Simulation summary

r2SCAN+rVV10 gives KPbAs(210) (Pnma, #62) a surface energy of 0.38 J/m².